First-principles data

## cubic Ca1 Cu1 Ga1 La1 (space group F-43m, no. 216)
DFT-LDA results
remark: doubtful: it includes the strain energy of another functional's geometry
formation energy per atom: -0.3 eV/atom

## orthorhombic neptunium diantimonide (NpSb2) (space group Cmce, no. 64)
r2SCAN meta-GGA results
remark: doubtful: it includes the strain energy of another functional's geometry
formation energy per atom: -0.6 eV/atom

## tetragonal Cd5 Hg3 Te8 (space group P-4, no. 81)
PBEsol+D3(BJ) results
remark: doubtful: it includes the strain energy of another functional's geometry
formation energy per atom: -0.2 eV/atom

## monoclinic Hf1 Pt2 Se8 Ti1 (space group C2, no. 5)
rev-vdW-DF2 results
remark: doubtful: it includes the strain energy of another functional's geometry
formation energy per atom: -0.7 eV/atom

## orthorhombic Rh1 Ru3 (space group Imm2, no. 44)
HSE06 hybrid DFT results
remark: doubtful: it includes the strain energy of another functional's geometry
formation energy per atom: 0.0 eV/atom

## monoclinic Ca5 Mg1 S5 Te1 (space group Cm, no. 8)
r2SCAN meta-GGA results
formation energy per atom: -2.2 eV/atom

## trigonal Br1 H1 I1 Y1 (space group P-3m1, no. 164)
r2SCAN+D3(BJ) results
formation energy per atom: -1.7 eV/atom

## VPd2NiGe2 (space group P-4m2)
HSE06 hybrid DFT results
remark: doubtful: it includes the strain energy of another functional's geometry
formation energy per atom: -0.4 eV/atom

## orthorhombic Sn1 V5 (space group Cmmm, no. 65)
MACE-MPA-0 (machine-learned potential) results
formation energy per atom: 0.0 eV/atom

## monoclinic Hf5 S8 Se2 (space group C2/m, no. 12)
rVV10 results
formation energy per atom: -1.6 eV/atom

## hexagonal Pd2 Sc3 Zn3 (space group P-62m, no. 189)
r2SCAN meta-GGA results
formation energy per atom: -0.6 eV/atom

## tetragonal Ba1 P2 Rh1 Ti1 (space group I-4m2, no. 119)
DFT (PBEsol) results
formation energy per atom: -1.1 eV/atom

## tetragonal Ga1 Hg2 Na1 O4 (space group I-42m, no. 121)
DFT (PBEsol) results
formation energy per atom: -1.1 eV/atom

## tetragonal Cr4 Mo1 (space group I4/m, no. 87)
r2SCAN meta-GGA results
formation energy per atom: 0.3 eV/atom

## Ta2VCo3 (space group P63/mmc)
DFT (PBEsol) results
formation energy per atom: -0.3 eV/atom

## CuAu5Sn4 (space group I4)
PET-MAD-S 1.6 (machine-learned potential) results
formation energy per atom: 0.0 eV/atom

## Cs5AgBr4 (space group I4/mmm)
DFT (PBEsol) results
formation energy per atom: -1.5 eV/atom

## rhombohedral N4 Ti2 V1 Zr1 (space group R-3m, no. 166)
DFT (PBEsol) results
formation energy per atom: -1.7 eV/atom

## TiTaIr2 (space group P4/mmm)
HSE06 hybrid DFT results
remark: doubtful: it includes the strain energy of another functional's geometry
formation energy per atom: -0.9 eV/atom

## YFeGe (space group I4/mmm)
HSE06 hybrid DFT results
remark: doubtful: it includes the strain energy of another functional's geometry
formation energy per atom: -0.4 eV/atom

## monoclinic strontium zirconate (SrZrO3) (space group C2/c, no. 15)
rSCAN results
remark: doubtful: it includes the strain energy of another functional's geometry
formation energy per atom: -3.5 eV/atom
observed: SrZrO3 (Pnma): formation enthalpy = -1767.3 kJ/mol (298 K)

## Na4AgI5 (space group R-3m)
DFT (PBEsol) results
formation energy per atom: -1.2 eV/atom

## monoclinic C2 Hf7 N2 Zr1 (space group C2, no. 5)
r2SCAN meta-GGA results
formation energy per atom: -1.1 eV/atom

## monoclinic Co5 Ir1 Ti1 V5 (space group Cm, no. 8)
r2SCAN meta-GGA results
formation energy per atom: -0.3 eV/atom

## monoclinic Al1 Ga1 Hg1 Se2 (space group C2/m, no. 12)
DFT-LDA results
formation energy per atom: -0.5 eV/atom

## tetragonal Ca1 P1 Pt3 (space group I4mm, no. 107)
PET-OMat-S (machine-learned potential) results
formation energy per atom: -0.9 eV/atom

## monoclinic Cd2 Ga3 V1 Zn1 (space group C2/m, no. 12)
r2SCAN meta-GGA results
formation energy per atom: 0.0 eV/atom

## tetragonal Al1 Ba1 In1 Te4 (space group P4/nbm, no. 125)
DFT (PBEsol) results
formation energy per atom: -0.8 eV/atom

## tetragonal Eu1 K1 Na1 Nb1 O5 (space group P4/nmm, no. 129)
HSE06 hybrid DFT results
remark: doubtful: it includes the strain energy of another functional's geometry
formation energy per atom: -2.6 eV/atom

## UOs2 (space group P63/mmc)
r2SCAN meta-GGA results
formation energy per atom: -0.1 eV/atom

## rhombohedral Co7 Ge8 Ir1 (space group R3, no. 146)
SevenNet-0 (machine-learned potential) results
formation energy per atom: -0.2 eV/atom

## monoclinic Cu3 Pd2 Y2 (space group C2/m, no. 12)
r2SCAN meta-GGA results
formation energy per atom: -0.5 eV/atom